First-principles data

Calculations on cyclo[C(CH3)(SiCl3)CHCHCHCH] adsorbed on Si-terminated ZrSi2(021) (axes c < a < b) with rev-vdW-DF2 yield a ΔE_ZPE,ads of -0.03 eV, an adsorbate net charge from Bader charge analysis of -1.21 e, an adsorbate-induced work function change, one adsorbate per 1.53 nm² of -0.25 eV and a highest harmonic vibrational frequency of the adsorbate of 3106 1/cm.